Computed values

## a-GeSe, reaction Ge-Se + H2O → Ge-OH + H-Se of one molecule with one Ge-Se bond, at one 2.47 Å bond picked as typical, with the attacked Ge bonded to 2 Se and 2 Ge, and the leaving Se to 3 Ge at angles of 111° and 116° to the bond, with the molecule beside it, before it reacts
r2SCAN+rVV10 results
remark: a learned potential made the glass
distance between the attacked Ge and the leaving Se: 2.47 Å
distance between the attacked Ge and the O of the molecule: 2.83 Å
interatomic distance between the reacting molecule's O and the migrating H: 0.98 Å
internuclear distance r from the migrating H to the leaving-group Se: 3.31 Å